DFT results

PBEsol on HSE06 geometries gives a gallium monovacancy complexed with a substitutional boron impurity at the gallium site in wurtzite gallium nitride (space group No. 186) (charge -1, spin 1, about C1 symmetry, nucleus: Ga with 4 N at 1.92 to 1.99 Å, 3.62 Å from the atom with the most spin) a C$_{Q}$(⁶⁹Ga) of 16.6 MHz and an integrated spin magnetization in the atom's Voronoi volume of -0.002 electrons.